With r²SCAN, we obtain for an O atom (bonded to 2 In and 1 Zn; 3.45 Å from the defect) at an O vacancy holding one H (charge -1; as H on metal; the missing O was bonded to 1 In and 3 Zn; nearest metals In at 1.6 Å, In at 1.8 Å, Zn at 2.0 Å, Zn at 3.6 Å and In at 3.9 Å) in amorphous InGaZnO$_4$ generated with a cooling rate of 270 K/ps (remark: not checked against measurements; a learned potential made the glass; metals trap two of the electrons, and in HSE06 such forms are almost never as stable as charge +1; includes a lasting rearrangement of the glass; without the cell's charged background, about 0.2 eV higher per unit of positive charge; with the core hole its sign may differ) an O 1s BE shift (initial state only) vs. mean O BE of the defect-free film of -0.08 eV and an initial-state chemical shift of the O 1s XPS binding energy from the same atom's defect-free value of 0.11 eV.

Calculations on an O atom (bonded to 2 In and 1 Ga; 3.83 Å from the defect) at interstitial H (charge -1; as H on metal; nearest metals In at 1.9 Å, In at 2.3 Å, In at 2.9 Å, Ga at 3.1 Å and Ga at 3.4 Å) in amorphous In-Ga-Zn oxide (In:Ga:Zn = 10:1:1) with r²SCAN (remark: not checked against measurements; a learned potential made the glass; usually not the lowest form at this charge; without the cell's charged background, about 0.2 eV higher per unit of positive charge; with the core hole its sign may differ) yield an O 1s BE shift (initial state only) vs. mean O BE of the defect-free film of -0.12 eV and an initial-state chemical shift of the O 1s XPS binding energy from the same atom's defect-free value of 0.07 eV.

With r²SCAN, we obtain for an O atom (bonded to 3 Ga; 3.47 Å from the defect) at an O vacancy (charge +2; the missing O was bonded to 3 Ga; nearest metals Ga at 1.7 Å, Ga at 2.1 Å, Ga at 2.2 Å, Ga at 2.4 Å and Ga at 3.2 Å) in amorphous indium gallium oxide with an atomic In:Ga ratio of 1:5 (remark: not checked against measurements; a learned potential made the glass; without the cell's charged background, about 0.2 eV higher per unit of positive charge; with the core hole its sign may differ) an O 1s BE shift (initial state only) vs. mean O BE of the defect-free film of -0.06 eV and an initial-state chemical shift of the O 1s XPS binding energy from the same atom's defect-free value of -0.15 eV.

With r²SCAN, we obtain for an O atom (bonded to 3 Ga; to 1 In and 3 Ga without the defect; 3.55 Å from the defect) at an O vacancy (charge +2; the missing O was bonded to 1 In and 2 Ga; nearest metals Ga at 1.7 Å, Ga at 1.9 Å, In at 2.2 Å, In at 3.2 Å and Ga at 3.5 Å) in amorphous indium gallium oxide with an atomic In:Ga ratio of 1:2 (remark: not checked against measurements; a learned potential made the glass; without the cell's charged background, about 0.2 eV higher per unit of positive charge; with the core hole its sign may differ) an O 1s BE shift (initial state only) vs. mean O BE of the defect-free film of 0.05 eV and an initial-state chemical shift of the O 1s XPS binding energy from the same atom's defect-free value of 0.19 eV.

With r²SCAN, we obtain for an O atom (bonded to 3 In and 1 Zn; 3.32 Å from the defect) at an O vacancy (charge +2; the missing O was bonded to 2 In and 1 Zn; nearest metals Zn at 2.1 Å, In at 2.4 Å, In at 2.4 Å, Zn at 3.0 Å and In at 3.3 Å) in amorphous In-Ga-Zn-O (In:Ga:Zn = 5:1:6) (remark: not checked against measurements; a learned potential made the glass; includes a lasting rearrangement of the glass; without the cell's charged background, about 0.2 eV higher per unit of positive charge; with the core hole its sign may differ) an O 1s BE shift (initial state only) vs. mean O BE of the defect-free film of 0.09 eV and an initial-state chemical shift of the O 1s XPS binding energy from the same atom's defect-free value of -0.06 eV.

Calculations on an O atom (bonded to 2 In and 1 Ga; 3.62 Å from the defect) at interstitial H (charge -1; as a hydroxyl; nearest metals Zn at 2.4 Å, Ga at 2.5 Å, In at 2.5 Å, In at 3.0 Å and Ga at 3.2 Å) in amorphous In-Ga-Zn oxide (In:Ga:Zn = 2:2:1) with r²SCAN (remark: not checked against measurements; a learned potential made the glass; it may ionize in a larger cell; metals trap two of the electrons, and in HSE06 such forms are almost never as stable as charge +1; without the cell's charged background, about 0.2 eV higher per unit of positive charge; with the core hole its sign may differ) yield an O 1s BE shift (initial state only) vs. mean O BE of the defect-free film of -0.43 eV and an initial-state chemical shift of the O 1s XPS binding energy from the same atom's defect-free value of 0.06 eV.

Calculations on an O atom (bonded to 1 In and 3 Zn; 3.28 Å from the defect) at an O vacancy (charge 0; the missing O was bonded to 2 In and 2 Zn; nearest metals In at 1.7 Å, Zn at 2.2 Å, In at 2.4 Å, Zn at 2.6 Å and Zn at 3.3 Å) in amorphous indium zinc oxide with an atomic In:Zn ratio of 2:1 with r²SCAN (remark: not checked against measurements; a learned potential made the glass; with the core hole its sign may differ) yield an O 1s BE shift (initial state only) vs. mean O BE of the defect-free film of -0.27 eV and an initial-state chemical shift of the O 1s XPS binding energy from the same atom's defect-free value of -0.29 eV.

With r²SCAN, we obtain for an O atom (bonded to 4 Zn; 3.32 Å from the defect) at interstitial H (charge -1; as H on metal; nearest metals Zn at 1.7 Å, Zn at 1.7 Å, Zn at 2.5 Å, Zn at 2.7 Å and Zn at 2.8 Å) in amorphous indium zinc oxide with an atomic In:Zn ratio of 1:3 (remark: not checked against measurements; a learned potential made the glass; usually not the lowest form at this charge; without the cell's charged background, about 0.2 eV higher per unit of positive charge; with the core hole its sign may differ) an O 1s BE shift (initial state only) vs. mean O BE of the defect-free film of -0.18 eV and an initial-state chemical shift of the O 1s XPS binding energy from the same atom's defect-free value of -0.10 eV.

Calculations on an O atom (bonded to 1 In, 2 Ga and 1 Zn; 2.95 Å from the defect) at an O vacancy holding two H (charge +2; as one H on metal and a hydroxyl; the missing O was bonded to 2 In and 1 Ga; nearest metals Ga at 1.9 Å, In at 2.1 Å, In at 2.2 Å, Ga at 3.2 Å and Ga at 3.2 Å) in amorphous In-Ga-Zn-O (In:Ga:Zn = 1:3:2) with r²SCAN (remark: not checked against measurements; a learned potential made the glass; without the cell's charged background, about 0.2 eV higher per unit of positive charge; with the core hole its sign may differ) yield an O 1s BE shift (initial state only) vs. mean O BE of the defect-free film of 1.18 eV and an initial-state chemical shift of the O 1s XPS binding energy from the same atom's defect-free value of 0.20 eV.

Calculations on an O atom (bonded to 2 In and 3 Zn; 3.76 Å from the defect) at interstitial H (charge +1; as a hydroxyl; nearest metals Zn at 2.4 Å, Zn at 2.5 Å, Zn at 2.5 Å, Zn at 2.6 Å and Zn at 2.7 Å) in amorphous indium zinc oxide with an atomic In:Zn ratio of 1:5 with r²SCAN (remark: not checked against measurements; a learned potential made the glass; includes a lasting rearrangement of the glass; without the cell's charged background, about 0.2 eV higher per unit of positive charge; with the core hole its sign may differ) yield an O 1s BE shift (initial state only) vs. mean O BE of the defect-free film of -0.08 eV and an initial-state chemical shift of the O 1s XPS binding energy from the same atom's defect-free value of 0.06 eV.

With r²SCAN, we obtain for an O atom (bonded to 1 Ga and 3 Zn; 3.56 Å from the defect) at interstitial H (charge +1; as a hydroxyl; nearest metals Ga at 2.4 Å, Zn at 2.4 Å, Ga at 2.6 Å, In at 2.9 Å and Ga at 3.1 Å) in amorphous In-Ga-Zn oxide (In:Ga:Zn = 1:3:6) (remark: not checked against measurements; a learned potential made the glass; without the cell's charged background, about 0.2 eV higher per unit of positive charge; with the core hole its sign may differ) an O 1s BE shift (initial state only) vs. mean O BE of the defect-free film of 0.06 eV and an initial-state chemical shift of the O 1s XPS binding energy from the same atom's defect-free value of 0.23 eV.

With r²SCAN, we obtain for an O atom (bonded to 1 In, 1 Ga and 2 Zn; 3.23 Å from the defect) at interstitial H (charge -1; as a hydroxyl; nearest metals Zn at 2.4 Å, Ga at 2.5 Å, Ga at 2.6 Å, In at 2.8 Å and Ga at 2.8 Å) in amorphous In-Ga-Zn-O (In:Ga:Zn = 2:1:2) (remark: not checked against measurements; a learned potential made the glass; the structure isn't a minimum in HSE06; it may ionize in a larger cell; metals trap two of the electrons, and in HSE06 such forms are almost never as stable as charge +1; includes a lasting rearrangement of the glass; without the cell's charged background, about 0.2 eV higher per unit of positive charge; with the core hole its sign may differ) an O 1s BE shift (initial state only) vs. mean O BE of the defect-free film of -0.01 eV and an initial-state chemical shift of the O 1s XPS binding energy from the same atom's defect-free value of -0.25 eV.

Calculations on an O atom (bonded to 2 In and 1 Zn; 2.11 Å from the defect) at interstitial H (charge -1; as a hydroxyl; nearest metals In at 2.5 Å, Zn at 2.7 Å, In at 2.7 Å, In at 2.8 Å and In at 3.1 Å) in amorphous In-Ga-Zn-O (In:Ga:Zn = 3:1:1) with r²SCAN (remark: not checked against measurements; a learned potential made the glass; it may ionize in a larger cell; metals trap two of the electrons, and in HSE06 such forms are almost never as stable as charge +1; includes a lasting rearrangement of the glass; without the cell's charged background, about 0.2 eV higher per unit of positive charge; with the core hole its sign may differ) yield an O 1s BE shift (initial state only) vs. mean O BE of the defect-free film of -0.28 eV and an initial-state chemical shift of the O 1s XPS binding energy from the same atom's defect-free value of 0.02 eV.

Calculations on an O atom (bonded to 2 In and 1 Ga; 2.73 Å from the defect) at interstitial H (charge -1; as H on metal; nearest metals In at 1.8 Å, Ga at 2.1 Å, In at 2.3 Å, Ga at 3.3 Å and In at 3.4 Å) in amorphous indium gallium oxide with an atomic In:Ga ratio of 1:1 with r²SCAN (remark: not checked against measurements; a learned potential made the glass; usually not the lowest form at this charge; without the cell's charged background, about 0.2 eV higher per unit of positive charge; with the core hole its sign may differ) yield an O 1s BE shift (initial state only) vs. mean O BE of the defect-free film of -0.30 eV and an initial-state chemical shift of the O 1s XPS binding energy from the same atom's defect-free value of -0.13 eV.

Calculations on an O atom (bonded to 2 Ga and 1 Zn; 3.59 Å from the defect) at interstitial H (charge +1; as a hydroxyl; nearest metals Ga at 2.3 Å, Zn at 2.3 Å, Ga at 2.4 Å, Ga at 2.6 Å and Zn at 2.8 Å) in amorphous gallium zinc oxide with an atomic Ga:Zn ratio of 1:1 with r²SCAN (remark: not checked against measurements; a learned potential made the glass; without the cell's charged background, about 0.2 eV higher per unit of positive charge; with the core hole its sign may differ) yield an O 1s BE shift (initial state only) vs. mean O BE of the defect-free film of 0.41 eV and an initial-state chemical shift of the O 1s XPS binding energy from the same atom's defect-free value of 0.13 eV.

With r²SCAN, we obtain for an O atom (bonded to 3 In and 1 Zn; 3.60 Å from the defect) at interstitial H (charge +1; as a hydroxyl; nearest metals Zn at 2.6 Å, In at 2.7 Å, Zn at 2.8 Å, In at 2.9 Å and In at 3.2 Å) in amorphous indium zinc oxide with an atomic In:Zn ratio of 5:1 (remark: not checked against measurements; a learned potential made the glass; without the cell's charged background, about 0.2 eV higher per unit of positive charge; with the core hole its sign may differ) an O 1s BE shift (initial state only) vs. mean O BE of the defect-free film of 0.10 eV and an initial-state chemical shift of the O 1s XPS binding energy from the same atom's defect-free value of 0.08 eV.